Simulation summary

At the ωB97M-V//ωB97X-D3(BJ) level, the gas-phase dissociation IrH2Cl2⁺ → IrHCl2 + H⁺ (remark: not checked against measurements) shows an energy change on dissociation at 0 K of 6.72 eV. According to ωB97M-V//ωB97X-D3(BJ), the gas-phase dissociation Ru(CO)(CNMe)⁻ → Ru(CO)⁻ + CNMe (CNMe: methyl isocyanide) (remark: not checked against measurements) has an energy change on dissociation at 0 K of 1.36 eV. According to ωB97M-V//ωB97X-D3(BJ), the gas-phase dissociation SnH2Et2⁺ → SnHEt2⁺ + H (remark: not checked against measurements) has an energy change on dissociation at 0 K of 1.20 eV. According to ωB97M-V//ωB97X-D3(BJ), the gas-phase dissociation ReO(NMe2)⁺ → Re(NMe2) + O⁺ (remark: not checked against measurements) has an energy change on dissociation at 0 K of 13.06 eV. According to ωB97M-V//ωB97X-D3(BJ), formation of the O⁺ fragment ion from gaseous SbO2F⁺ by neutral loss of SbOF (remark: not checked against measurements) has an energy change on dissociation at 0 K of 4.24 eV. At the ωB97M-V//ωB97X-D3(BJ) level, the gas-phase dissociation HfHCl2⁻ → HfCl2 + H⁻ (remark: not checked against measurements) shows an energy change on dissociation at 0 K of 3.20 eV. According to ωB97M-V//ωB97X-D3(BJ), the gas-phase dissociation GaCl2(OiPr)⁻ → GaCl(OiPr) + Cl⁻ (remark: not checked against measurements) has an energy change on dissociation at 0 K of 2.15 eV. According to ωB97M-V//ωB97X-D3(BJ), the gas-phase dissociation CClI3⁻ → CClI2⁻ + I (remark: not checked against measurements) has an energy change on dissociation at 0 K of 1.16 eV. At the ωB97M-V//ωB97X-D3(BJ) level, RhF2⁺ formation from gaseous RhF2Cl⁺ by neutral loss of Cl (remark: not checked against measurements) shows an energy change on dissociation at 0 K of 1.58 eV. At the ωB97M-V//ωB97X-D3(BJ) level, the gas-phase dissociation AlH3(OH2)⁻ (in loosely held pieces) → AlH3⁻ + H2O (remark: not checked against measurements; the ion is at best metastable; a dipole-bound anion wouldn't show in this basis) shows an energy change on dissociation at 0 K of 0.38 eV. At the ωB97M-V//ωB97X-D3(BJ) level, the gas-phase dissociation LaCl3(NCMe)⁺ → LaCl3 + MeCN⁺ (NCMe: acetonitrile) (remark: not checked against measurements) shows an energy change on dissociation at 0 K of 3.65 eV. According to ωB97M-V//ωB97X-D3(BJ), the gas-phase dissociation MoCl2(OMe)⁺ → MoCl(OMe)⁺ + Cl (remark: not checked against measurements) has an energy change on dissociation at 0 K of 3.61 eV. According to ωB97M-V//ωB97X-D3(BJ), the gas-phase dissociation Ta(NMe2)5⁻ → Ta(NMe2)4 + NMe2⁻ (remark: not checked against measurements; the ion is at best metastable) has an energy change on dissociation at 0 K of 2.31 eV. At the ωB97M-V//ωB97X-D3(BJ) level, the gas-phase dissociation TaMeCl2⁻ → TaMeCl + Cl⁻ (remark: not checked against measurements; a ground state's spin is unsure) shows an energy change on dissociation at 0 K of 2.71 eV. According to ωB97M-V//ωB97X-D3(BJ), the gas-phase dissociation GaCl2(SMe)⁻ → GaCl(SMe)⁻ + Cl (remark: not checked against measurements) has an energy change on dissociation at 0 K of 3.09 eV. At the ωB97M-V//ωB97X-D3(BJ) level, the gas-phase dissociation SiMe3(OMe)⁺ → SiMe2(OMe)⁺ + CH3 (remark: not checked against measurements) shows an energy change on dissociation at 0 K of 0.69 eV. At the ωB97M-V//ωB97X-D3(BJ) level, the gas-phase dissociation Se(NHMe)2⁻ (in loosely held pieces) → Se(NHMe) + NHMe⁻ (remark: not checked against measurements; the ion is at best metastable) shows an energy change on dissociation at 0 K of 1.46 eV. According to ωB97M-V//ωB97X-D3(BJ), formation of the Br⁺ fragment ion from gaseous LuBr2⁺ by neutral loss of LuBr (remark: not checked against measurements) has an energy change on dissociation at 0 K of 8.46 eV. At the ωB97M-V//ωB97X-D3(BJ) level, formation of the Cl⁺ fragment ion from gaseous GeCl(OH)2⁺ by neutral loss of Ge(OH)2 (remark: not checked against measurements) shows an energy change on dissociation at 0 K of 6.79 eV. At the ωB97M-V//ωB97X-D3(BJ) level, the gas-phase dissociation Hf(tBu)Cl3⁺ → Hf(tBu)Cl2⁺ (rearranged) + Cl (remark: not checked against measurements) shows an energy change on dissociation at 0 K of 3.71 eV. At the ωB97M-V//ωB97X-D3(BJ) level, the gas-phase dissociation MoCl3(OMe)⁻ → MoCl3⁻ + OCH3 (remark: not checked against measurements) shows an energy change on dissociation at 0 K of 3.14 eV. According to ωB97M-V//ωB97X-D3(BJ), the gas-phase dissociation BMeF2⁺ → BMeF + F⁺ (remark: not checked against measurements; a structure keeps a stray imaginary mode) has an energy change on dissociation at 0 K of 13.13 eV. According to ωB97M-V//ωB97X-D3(BJ), InF2⁺ formation from gaseous InF3⁺ by neutral loss of F (remark: not checked against measurements) has an energy change on dissociation at 0 K of 0.41 eV. At the ωB97M-V//ωB97X-D3(BJ) level, CO⁺ formation by elimination of neutral W(CO)3 from gas-phase W(CO)4⁺ (remark: not checked against measurements; far from the other functionals) shows an energy change on dissociation at 0 K of 8.19 eV. According to ωB97M-V//ωB97X-D3(BJ), the gas-phase dissociation Hf(GeH3)Cl3⁺ → HfCl3⁺ + GeH3 (remark: not checked against measurements) has an energy change on dissociation at 0 K of 1.42 eV. According to ωB97M-V//ωB97X-D3(BJ), the gas-phase dissociation AlH3(SMe2)⁺ → AlH2(SMe2)⁺ + H (remark: not checked against measurements) has an energy change on dissociation at 0 K of 0.29 eV. According to ωB97M-V//ωB97X-D3(BJ), the gas-phase dissociation HfCl4(thf)⁺ → HfCl3(thf)⁺ + Cl (thf: tetrahydrofuran) (remark: not checked against measurements) has an energy change on dissociation at 0 K of 0.87 eV. According to ωB97M-V//ωB97X-D3(BJ), anion dissociation (CuCl(NH2)⁻ → Cu(NH2) + Cl⁻, gas phase) (remark: not checked against measurements; the double hybrid and the other functionals disagree) has an energy change on dissociation at 0 K of 2.61 eV. At the ωB97M-V//ωB97X-D3(BJ) level, the gas-phase dissociation InCl3(CO)⁺ → InCl2(CO) + Cl⁺ (remark: not checked against measurements) shows an energy change on dissociation at 0 K of 6.20 eV. At the ωB97M-V//ωB97X-D3(BJ) level, the unimolecular gas-phase decomposition of the rearranged MoH2Cl2 monocation to MoHCl2 + H⁺ (remark: not checked against measurements; a ground state's spin is unsure) shows an energy change on dissociation at 0 K of 7.21 eV. At the ωB97M-V//ωB97X-D3(BJ) level, the gas-phase dissociation SiH2(OiPr)⁺ → SiH(OiPr) + H⁺ (remark: not checked against measurements) shows an energy change on dissociation at 0 K of 8.94 eV. According to ωB97M-V//ωB97X-D3(BJ), loss of OH from gas-phase Si(OH)2⁺ to form Si(OH)⁺ (remark: not checked against measurements) has an energy change on dissociation at 0 K of 2.72 eV.